First-principles data

Within r²SCAN, Co substituting for V in MgV2O4 (space group I41/amd) (1 in 8) is found to have a density of states within about 0.4 eV of the Fermi energy of 0.437 states/eV per atom, a spin polarization P close to the Fermi level of -12.91 %, a total magnetization of the cell of 1.044 Bohr magnetons and a maximum local spin moment of 2.598 Bohr magnetons.
Within GGA-PBEsol, a neutral Ba vacancy in BaCuO2 (space group P3121) (36-atom cell) is found to have a density of states within about 0.4 eV of the Fermi energy of 0.606 states/eV per atom.
Within r2SCAN+rVV10, the point defect V_B[0] (9-fold site) in MoMn₂B₄ (space group Immm, no. 71) (35 atoms per supercell) is found to have a density of states within about 0.4 eV of the Fermi energy of 0.306 states/eV per atom, a spin polarization P close to the Fermi level of -17.60 %, a total magnetization of the cell of 22.75 Bohr magnetons and a maximum local spin moment of 2.673 Bohr magnetons.
Within r2SCAN+D3(BJ)-ATM, Se substituting for O (site 1 of 2) in 9R-BaRuO3 (space group R-3m) (1 in 18) is found to have a density of states within about 0.4 eV of the Fermi energy of 0.580 states/eV per atom.
The point defect Pb_Ga in Zr₃GaN₂ (space group P6₃/mmc, no. 194) (sublattice concentration 1/6) was studied in GGA-PBEsol, where its density of states within about 0.4 eV of the Fermi energy equals 0.432 states/eV per atom.
Ti16Ta4Al8C11Cl (space group R3m) was studied in OFR2, where its density of states within about 0.4 eV of the Fermi energy equals 0.377 states/eV per atom.
A neutral vanadium-on-Hf antisite in HfTi₂VN₄ (space group P4mm, no. 99) (32 atoms per supercell) was studied in HSE, where its density of states within about 0.4 eV of the Fermi energy equals 0.261 states/eV per atom, its spin polarization P close to the Fermi level equals -20.96 %, its total magnetization of the cell equals 6.59 Bohr magnetons and its maximum local spin moment equals 1.844 Bohr magnetons.
The point defect Cu_Ni in NiGe (space group P4/nmm, no. 129) (sublattice concentration 1/16) was studied in GGA-PBEsol, where its density of states within about 0.4 eV of the Fermi energy equals 0.377 states/eV per atom.
Within GGA-PBEsol, Sn2TiPtS4Te4 (space group Cm) is found to have a density of states within about 0.4 eV of the Fermi energy of 0.329 states/eV per atom and an alloy formation enthalpy from the Imm2 parent compounds SnPtS₂Te₂ and SnTiS₂Te₂ of -6.186 meV atom⁻¹.
The point defect V_Al[0] in Nb₂RhAl₃ (space group P6₃/mmc, no. 194) (36 atoms per supercell) was studied in r2SCAN-L, where its density of states within about 0.4 eV of the Fermi energy equals 0.678 states/eV per atom.
Within optB86b-vdW, ordered In₀.₈Al₀.₂As₀.₆Sb₀.₄ (space group R3m, no. 160) is found to have a density of states within about 0.4 eV of the Fermi energy of 0.064 states/eV per atom.
W₄MoO₁₂ (space group I4/mmm, no. 139) was studied in vdW-DF2, where its density of states within about 0.4 eV of the Fermi energy equals 0.379 states/eV per atom, its spin polarization P close to the Fermi level equals -17.61 % and its maximum local spin moment equals 0.777 Bohr magnetons.
The point defect Mo_Hf in AlB2-type HfB₂ (sublattice concentration 1/8) was studied in GGA-PBEsol, where its density of states within about 0.4 eV of the Fermi energy equals 0.165 states/eV per atom.
Within HSE, the point defect Ba_Sr in Sr₂TiPd₃As₄ (space group P-4m2, no. 115) (25% Ba-doped) is found to have a density of states within about 0.4 eV of the Fermi energy of 0.345 states/eV per atom.
Within HSE, the point defect Ge_Al in Hf₃AlN₂ (space group P6₃/mmc, no. 194) (sublattice concentration 1/8) is found to have a density of states within about 0.4 eV of the Fermi energy of 0.231 states/eV per atom.
LaPdGe₂ (space group Cmcm, no. 63) was studied in GGA-PBEsol, where its density of states within about 0.4 eV of the Fermi energy equals 0.416 states/eV per atom.
The point defect Hg_Ga in Ti₄GaSiC₂ (space group P-6m2, no. 187) (sublattice concentration 1/4) was studied in WC, where its density of states within about 0.4 eV of the Fermi energy equals 0.395 states/eV per atom.
Co₅Cu₂Al₇ (space group P4/mmm, no. 123) was studied in TM, where its density of states within about 0.4 eV of the Fermi energy equals 0.404 states/eV per atom.
Sc₉ZrIn₂ (space group P4/mmm, no. 123) was studied in DFT-LDA, where its density of states within about 0.4 eV of the Fermi energy equals 1.407 states/eV per atom.
The point defect Pb_Si in 1T-SiTe₂ (space group P-3m1, no. 164) (sublattice concentration 1/9) was studied in vdW-DF-C09, where its density of states within about 0.4 eV of the Fermi energy equals 0.446 states/eV per atom.
The point defect Ge_O (2-fold site) in VMoO₅ (space group P4/n, no. 85) (sublattice concentration 1/20) was studied in DFT-LDA, where its density of states within about 0.4 eV of the Fermi energy equals 0.453 states/eV per atom, its spin polarization P close to the Fermi level equals 17.16 %, its total magnetization of the cell equals 5.623 Bohr magnetons and its maximum local spin moment equals 1.897 Bohr magnetons.
Within WC, the point defect Ag_Ir in D019 MoIr₃ (sublattice concentration 1/18) is found to have a density of states within about 0.4 eV of the Fermi energy of 0.675 states/eV per atom.
The point defect Sb_Sn (next to 4 Hf, 4 Nb and 1 Zr) in ordered Hf₀.₅Zr₀.₅NbSn (space group I4mm, no. 107) (sublattice concentration 1/10) was studied in optB88-vdW, where its density of states within about 0.4 eV of the Fermi energy equals 0.560 states/eV per atom.
Within rev-vdW-DF2, ordered PtSe₁.₂Te₀.₈ (space group P3m1, no. 156) is found to have a density of states within about 0.4 eV of the Fermi energy of 0.320 states/eV per atom.